Calculated properties

Crystal & Symmetry & Theory & Effective mass of electrons [m_e] \\
\hline
Ba$_2$BiNbO$_6$ & P-1 & DFT (r2SCAN) & 0.50 \\